DFT results

Compound & Symmetry & Method & Computed band gap [eV] \\
\hline
SrCaSeS3 & C2 & DD-r2SCANH with spin-orbit coupling & 2.35 \\